Calculated properties

Formula  Symmetry  Method  Energy separation between the two highest valence bands [eV]
Fr2LiTlBr6  Fm-3m, no. 225  r²SCAN+rVV10  0.00